Calculated properties

Within r²SCAN+rVV10, Zn+Sn co-substituted rocksalt GaN (cation-site fractions: 8.33% Zn, 8.33% Sn) (σ = 0, single SQS configuration, Ga40Zn4Sn4N48) is found to have a Bader charge of Ga (average) of 1.75 e, a Bader charge of Sn (average) of 2.25 e, a Bader charge of Zn (average) of 1.22 e and a Bader charge of N (average) of -1.75 e.